GGA-PBEsol run on Ir4BeZn2Ga in P4/mmm finished: bulk modulus K = 247 GPa
r²SCAN+rVV10 run on YOF(0001)/CdSiAs2(110) interface finished: ideal work of separation (W_sep) = 0.455 J/m², closest atomic contact across the interface = 1.67 Å, interfacial dipole = -0.790 eV
HSE06+SOC run on Ge0.875Sn0.125/Si0.1875Ge0.75Sn0.0625 on Ge0.9Sn0.1(001) finished: CBM of Si0.1875Ge0.75Sn0.0625 relative to Ge0.875Sn0.125 = 0.234 eV, VBM of Ge0.875Sn0.125 relative to Si0.1875Ge0.75Sn0.0625 = 0.167 eV, calculated band gap Eg of Ge0.875Sn0.125 = 0.280 eV, calculated band gap Eg of Si0.1875Ge0.75Sn0.0625 = 0.681 eV
r²SCAN+rVV10 with HSE06 band edges run on SrO(100) on top of Cs2O(10-14), coincidence cell 3 finished: VBM of SrO relative to Cs2O = -0.755 eV, CBM of SrO relative to Cs2O = 1.75 eV
HSE06+SOC run on GaN/Al0.75Ga0.25N on Al0.5Ga0.5N(10−10) finished: CBM of Al0.75Ga0.25N relative to GaN = 0.808 eV, calculated band gap Eg of GaN = 3.38 eV, calculated band gap Eg of Al0.75Ga0.25N = 4.86 eV
r²SCAN with HSE06 band edges run on BeTe(110) covered by MoSi2 (remark: this method failed a lab check: a barrier's change between two contacts on one III–V crystal; this method failed a lab check: a barrier's change between two nitrides or other such compounds on Si or Ge) finished: electron barrier height = 1.79 eV, hole barrier height = 0.620 eV
r²SCAN+rVV10 with HSE06 band edges run on Mo(110)–MgGa2O4(001) (spinel type) interface finished: electron barrier height = 1.21 eV
r²SCAN+rVV10 with HSE06 band edges run on AlSb(110) on top of PbS(110), coincidence cell 3 finished: VBM of AlSb relative to PbS = 0.500 eV, CBM of AlSb relative to PbS = 1.61 eV
r²SCAN+rVV10 with HSE06 band edges run on PdSb2(100)/KH(100) interface (remark: this method failed a lab check: a barrier's change between two metals on one substrate) finished: electron barrier height = 3.71 eV, hole barrier height = 0.792 eV
r²SCAN+rVV10 with HSE06 band edges run on BiCuS2(001) on top of MgO(100) finished: VBM of BiCuS2 relative to MgO = 0.593 eV, CBM of BiCuS2 relative to MgO = -4.90 eV
r²SCAN run on NiRhBeSi in Pmmm finished: average volume per atom = 10.8 Å³/atom
r²SCAN+rVV10 run on body-centered cubic W(110)/Nb(110) interface finished: ideal work of separation (W_sep) = 5.37 J/m², closest atomic contact across the interface = 2.59 Å, contact potential across the interface = 0.332 eV